elemental silicon, carbon in an interstitial position complexed with a substitutional antimony atom, spin-polarized, total moment 0 μB at charge state +1 and 1 μB at charge state 0 | DFT (r2SCAN) (remark: other motions may carry the capture; such barriers missed their lab check, and real ones can be far lower) | Marcus-theory energy barrier to electron capture, initial charge +1: 0.15 eV
(MeCp)ad → cyclo[C(CH2)CHCHCHCH]ad + Had on Ir(100) | RPBE//rev-vdW-DF2 (remark: not checked against measurements) | surface reaction energy ΔE, each adsorbate in its own cell: -0.30 eV
S diffusion along the coincidence interface of Cu(111) with bcc Ta(110), 14:10 lattice match, 10.2° rotation, strains of 3.1% and -2.7% in Ta | RPBE (remark: the same calculation in r2SCAN missed its lab check; an idealized interface) | activation energy for migration of the S–vacancy pair on Cu sites along [-101]: 1.43 eV | activation energy for migration of the S–vacancy pair on Cu sites along [1-21]: 1.43 eV | activation energy for migration of the S interstitial or interstitialcy along [-101]: 1.82 eV | activation energy for migration of the S interstitial or interstitialcy along [1-21]: 1.82 eV
N3 Nb4 [No. 139], silver hopping between interstitial positions | RPBE on r2SCAN geometries (remark: not checked against measurements) | migration energy in the (001) plane: 3.08 eV | Em (3D), upper bound: 3.76 eV | highest saddle-point energy along the Ag diffusion path relative to bulk Ag: 8.86 eV
adsorbate-free In2O3(111) in the bixbyite structure, Cl atom (bonded to 2 In of the surface) of reacted TiCl4 (split into Cl3Ti (on In and O) and Cl (on In)), adsorption density 0.56 nm⁻² | r2SCAN ΔSCF on r2SCAN+rVV10 geometries (remark: its lab check passed, but had no case like this; other products may be lower) | Cl 2p3/2 BE (vs. E_vac of the adsorbate-free surface, one-point calibration to experiment): 203.54 eV
amorphous Ga-Zn oxide (Ga:Zn = 1:1), O atom (neighbours Ga at 1.82 Å (which has 4 O), Zn at 1.89 Å (3 O), Ga at 1.91 Å (4 O); 2.81 Å from the defect) at an O vacancy (charge 0; the missing O was bonded to 2 Ga and 1 Zn; nearest metals Zn at 1.4 Å, Ga at 1.7 Å, Ga at 3.0 Å, Ga at 3.1 Å and Ga at 3.4 Å) | DFT (r2SCAN) (remark: not checked against measurements; a learned potential made the glass; with the core hole its sign may differ) | initial-state O 1s binding energy relative to the average for oxygen in the defect-free film: 0.39 eV | O 1s binding energy shift without final-state effects, relative to the same atom in the absence of the defect: 0.56 eV
Pd atom occupying an Ti site in amorphous TiB2, average over sites | DFT (r2SCAN) (remark: not checked against measurements; a learned potential made the glass; some hops end in hardly any well; sites were chosen for an easy hop of the host's atom) | vacancy exchange barrier with a neighboring Ti vacancy: 0.83 eV
amorphous InZnO_x (In/Zn = 1/1), O atom (neighbours Zn at 1.89 Å (which has 3 O), Zn at 1.99 Å (4 O), Zn at 2.10 Å (6 O), In at 2.19 Å (6 O); 2.65 Å from the defect) at an O vacancy (charge 0; the missing O was bonded to 1 In and 3 Zn; nearest metals In at 1.9 Å, Zn at 2.0 Å, Zn at 2.3 Å, Zn at 2.4 Å and In at 2.9 Å) | r2SCAN with half a core hole (remark: such values missed their lab check; a learned potential made the glass; it may ionize in a larger cell) | O K-edge XANES onset shift (same atom, with defect minus without): -0.34 eV | O K-edge XAS centroid shift vs. the same atom in the defect-free structure: -0.08 eV